With PBEsol, we obtain for a phosphorus substitutional on oxygen in cubic double perovskite GaO₆Sr₂Ta (1 in 18) (remark: doubtful: the cell isn't fully relaxed) a substitution energy of 7.24 eV.

Calculations on orthorhombic Al₂Ti (010) (Pmmn) (9.4 Å film) with r2SCAN yield a surface energy of 1.65 J/m².

With HSE06, we obtain for neutral aluminum on the niobium site (5-fold site) in monoclinic AlNb₂O₈Sc (Cm) (36-atom cell) (remark: doubtful: a hybrid seldom loses a moment, so this one has probably kept a false state from its start) a theoretical widest gap near the Fermi level of 2.379 eV, a theoretical gap between filled and empty levels of 2.379 eV, a net spin moment of the cell of 0.000 μB and a largest spin moment on one atom of 0.820 μB.

Calculations on the (11-20) surface of Cd2ZnS2Te (P3m1) (10.4 Å film) with r2SCAN+D3(BJ) yield an electron affinity of 3.96 eV.

Calculations on monoclinic AgCaITe (C2/m) with HSE06+D3(BJ) yield a theoretical band gap of 2.78 eV.

Calculations on a neutral native indium interstitial in cubic In₅Sr (F4̄3m) (24-atom cell) with r2SCAN yield a density of states within about 0.4 eV of the Fermi level of 0.447 states/eV per atom.

Calculations on an arsenic substitutional on antimony in hexagonal Sb₃SeZr₅ (P6₃/mcm) (1 in 12) with r2SCAN yield a density of states within about 0.4 eV of the Fermi level of 0.557 states/eV per atom.

With PBEsol, we obtain for tetragonal Mo₄Si₃W (101) (I4/mcm) (4.4 Å film) a work function of 4.55 eV.

Calculations on trigonal AlCu₂Ni₃ (0001) (P3̄m1) (12.3 Å film) with r2SCAN yield a surface energy of 2.13 J/m².

With r2SCAN, we obtain for tetragonal CaCoF₄ (I4₁/a) a theoretical band gap of 2.66 eV.

With WC, we obtain for monoclinic Be₂SSe₄Zn₃ (010) (Cm) (3.8 Å film) (remark: doubtful: it includes the strain energy of another functional's geometry) a surface energy of 0.47 J/m².

With HSE06, we obtain for rhombohedral F₆SnSr (R3̄m) a theoretical band gap of 7.21 eV.